DFT results

| Formula | Symmetry | Method | Remark | Enthalpy of mixing ΔH_mix from the Amm2 end members MgZn3O4 and MgCd3O4 [meV/atom] |
|---|---|---|---|---|
| MgZnCd2O4 | Amm2 | TPSS | doubtful: it includes the strain energy of another functional's geometry | 4.302 |